DFT results

r2SCAN+rVV10 predicts that CuTe (Fm-3m) has a spin polarisation of the current, negative for the minority spin of 0.00 %, a root-mean-square Fermi velocity of 9.84 10⁵ m/s, a lowest plasma frequency of any direction of 7.81 eV, a resistivity times mean free path of 8.2 10⁻¹⁶ Ω m², a resistivity times mean free path, along the best axis of 8.2 10⁻¹⁶ Ω m² and a resistivity times mean free path, along the worst axis of 8.2 10⁻¹⁶ Ω m².
DFT (r2SCAN) gives Mg2SnN (Pbcm) a spin polarisation of the current, negative for the minority spin of 0.00 %, a lowest plasma frequency of any direction of 1.58 eV, a highest plasma frequency of any direction of 6.85 eV, a resistivity times mean free path of 20.1 10⁻¹⁶ Ω m², a resistivity times mean free path, along the best axis of 12.3 10⁻¹⁶ Ω m² and a resistivity times mean free path, along the worst axis of 98.0 10⁻¹⁶ Ω m².
DFT (r2SCAN) gives Mg2AgB3 (P-3m1) a spin polarisation of the current, negative for the minority spin of 0.00 %.
DFT (r2SCAN) predicts that Zr4Pd5Sb5 (I-4) has a spin polarisation of the current, negative for the minority spin of 0.00 %, a lowest plasma frequency of any direction of 1.79 eV, a highest plasma frequency of any direction of 2.13 eV, a resistivity times mean free path of 42.2 10⁻¹⁶ Ω m², a resistivity times mean free path, along the best axis of 34.0 10⁻¹⁶ Ω m² and a resistivity times mean free path, along the worst axis of 47.9 10⁻¹⁶ Ω m².
r2SCAN+rVV10 predicts that KBa3Hf2Nb2O12 (P4/mmm) has a spin polarisation of the current, negative for the minority spin of 50 %, a root-mean-square Fermi velocity of 4.81 10⁵ m/s, a lowest plasma frequency of any direction of 0.23 eV, a resistivity times mean free path of 59.0 10⁻¹⁶ Ω m², a resistivity times mean free path, along the best axis of 39.9 10⁻¹⁶ Ω m² and a plasma frequency along a of 2.53 eV.
r2SCAN+rVV10 predicts that TaAu2 (I4/mmm) has a spin polarisation of the current, negative for the minority spin of 0.00 %, a root-mean-square Fermi velocity of 4.87 10⁵ m/s, a lowest plasma frequency of any direction of 4.29 eV, a resistivity times mean free path of 13.2 10⁻¹⁶ Ω m², a resistivity times mean free path, along the best axis of 12.5 10⁻¹⁶ Ω m² and a resistivity times mean free path, along the worst axis of 13.7 10⁻¹⁶ Ω m².
DFT (r2SCAN) gives CaNb4O8 (Cm) a spin polarisation of the current, negative for the minority spin of 0.00 %, a lowest plasma frequency of any direction of 1.13 eV, a highest plasma frequency of any direction of 1.91 eV, a resistivity times mean free path of 47.9 10⁻¹⁶ Ω m², a resistivity times mean free path, along the best axis of 36.8 10⁻¹⁶ Ω m² and a resistivity times mean free path, along the worst axis of 85.4 10⁻¹⁶ Ω m².
r2SCAN+rVV10 predicts that Cu3Sn (Pm-3m) has a spin polarisation of the current, negative for the minority spin of 0.00 %, a root-mean-square Fermi velocity of 11.80 10⁵ m/s, a lowest plasma frequency of any direction of 8.42 eV, a resistivity times mean free path of 8.4 10⁻¹⁶ Ω m², a resistivity times mean free path, along the best axis of 8.4 10⁻¹⁶ Ω m² and a resistivity times mean free path, along the worst axis of 8.4 10⁻¹⁶ Ω m².
r2SCAN+rVV10 predicts that rutile NbO2 has a spin polarisation of the current, negative for the minority spin of 0.00 %, a root-mean-square Fermi velocity of 4.46 10⁵ m/s, a lowest plasma frequency of any direction of 3.10 eV, a resistivity times mean free path of 11.4 10⁻¹⁶ Ω m², a resistivity times mean free path, along the best axis of 6.2 10⁻¹⁶ Ω m² and a resistivity times mean free path, along the worst axis of 19.6 10⁻¹⁶ Ω m².
DFT (r2SCAN) predicts that ScHfTi (P-6m2) has a spin polarisation of the current, negative for the minority spin of 0.00 %, a lowest plasma frequency of any direction of 2.27 eV, a highest plasma frequency of any direction of 3.31 eV, a resistivity times mean free path of 18.5 10⁻¹⁶ Ω m², a resistivity times mean free path, along the best axis of 12.9 10⁻¹⁶ Ω m² and a resistivity times mean free path, along the worst axis of 23.6 10⁻¹⁶ Ω m².
DFT (r2SCAN) gives Hf5Te4 (I4/m) a spin polarisation of the current, negative for the minority spin of 0.00 %, a lowest plasma frequency of any direction of 2.68 eV, a highest plasma frequency of any direction of 2.71 eV, a resistivity times mean free path of 24.0 10⁻¹⁶ Ω m², a resistivity times mean free path, along the best axis of 23.4 10⁻¹⁶ Ω m² and a resistivity times mean free path, along the worst axis of 24.3 10⁻¹⁶ Ω m².
DFT (r2SCAN) predicts that HfNbC2 (R-3m) has a spin polarisation of the current, negative for the minority spin of 0.00 %, a lowest plasma frequency of any direction of 5.75 eV, a highest plasma frequency of any direction of 6.03 eV, a resistivity times mean free path of 10.6 10⁻¹⁶ Ω m², a resistivity times mean free path, along the best axis of 9.8 10⁻¹⁶ Ω m² and a resistivity times mean free path, along the worst axis of 11.0 10⁻¹⁶ Ω m².
r2SCAN+rVV10 predicts that HfGeSi (Cmcm) has a spin polarisation of the current, negative for the minority spin of 0.00 %, a root-mean-square Fermi velocity of 7.06 10⁵ m/s, a lowest plasma frequency of any direction of 2.52 eV, a resistivity times mean free path of 22.4 10⁻¹⁶ Ω m², a resistivity times mean free path, along the best axis of 16.9 10⁻¹⁶ Ω m² and a resistivity times mean free path, along the worst axis of 43.5 10⁻¹⁶ Ω m².
DFT (r2SCAN) gives MgBeSi (P63/mmc) a spin polarisation of the current, negative for the minority spin of 0.00 %, a lowest plasma frequency of any direction of 2.71 eV, a highest plasma frequency of any direction of 4.14 eV, a resistivity times mean free path of 34.9 10⁻¹⁶ Ω m², a resistivity times mean free path, along the best axis of 24.2 10⁻¹⁶ Ω m² and a resistivity times mean free path, along the worst axis of 44.8 10⁻¹⁶ Ω m².
DFT (r2SCAN) predicts that V3Ir2Pt (P4/mmm) has a spin polarisation of the current, negative for the minority spin of 0.00 %, a lowest plasma frequency of any direction of 4.33 eV, a highest plasma frequency of any direction of 5.43 eV, a resistivity times mean free path of 8.1 10⁻¹⁶ Ω m², a resistivity times mean free path, along the best axis of 6.8 10⁻¹⁶ Ω m² and a resistivity times mean free path, along the worst axis of 13.4 10⁻¹⁶ Ω m².
r2SCAN+rVV10 gives ScHf3S6 (C2/m) a spin polarisation of the current, negative for the minority spin of 0.00 %, a root-mean-square Fermi velocity of 5.73 10⁵ m/s, a lowest plasma frequency of any direction of 3.20 eV, a resistivity times mean free path of 16.4 10⁻¹⁶ Ω m², a resistivity times mean free path, along the best axis of 13.4 10⁻¹⁶ Ω m² and a resistivity times mean free path, along the worst axis of 27.5 10⁻¹⁶ Ω m².